We ran r2SCAN+D3(BJ)-ATM on the (110) surface of Zr8N3O2 [C2/m] (5.5 Å film) and found that its WF is 3.19 eV.

When a (100)-oriented SrRuRhP₂ surface [No. 119] (d_slab = 5.9 Å) is calculated with GGA-PBEsol, the WF is 4.13 eV.

We ran HSE on the (100) surface of Ti6Ni2N [C2/m] (20.1 Å film) and found that its WF is 4.72 eV.

We ran GGA-PBEsol on a (001)-oriented YNiIn₂ surface [No. 63] (d_slab = 3.6 Å) and found that its WF is 3.96 eV.

We ran DFT-LDA on the (110) surface of W2MoCo3 [Pmm2] (4.3 Å film) and found that its WF is 5.01 eV.

When a (0001)-oriented Au₃Cu₃Ga surface [No. 176] (d_slab = 6.7 Å) is calculated with GGA-PBEsol, the WF is 5.11 eV.

We ran HSE on a (11-20)-oriented Hf₂AlC MAX phase surface [No. 194] (d_slab = 4.9 Å) and found that its WF is 3.60 eV.

We ran HSE on a (100)-oriented Sc₂MoSi₂ surface [No. 127] (d_slab = 13.3 Å) and found that its WF is 3.70 eV.

When a (11-20)-oriented Ti₄SbN₂S surface [No. 187] (d_slab = 7.9 Å) is calculated with GGA-PBEsol, the WF is 3.82 eV.

When a (100)-oriented dititanium carbide surface [No. 62] (d_slab = 9.9 Å) is calculated with HSE, the WF is 2.42 eV.

We ran GGA-PBEsol on a (11-20)-oriented Sc₂Pd₃Sn₂ surface [No. 160] (d_slab = 4.5 Å) and found that its WF is 3.90 eV.

When a (111)-oriented CrIr₃ surface [No. 221] (d_slab = 4.4 Å) is calculated with mBEEF (remark: doubtful), the WF is 5.25 eV.